{"formula": "ZnMe2 adsorbed on a free monolayer of MoS2", "case": "coverage 0.72 per nm², intact", "xc": "r2SCAN+rVV10", "minimum non-bonding separation of adsorbate Zn from surface S [Å]": 3.25}